Simulation summary

## V4Ni (space group Fmmm), pressurized to 12 GPa
PBEsol results
incompressibility: 252 GPa

## KAlSe2 (space group I4/mcm)
optPBE-vdW results
incompressibility: 26 GPa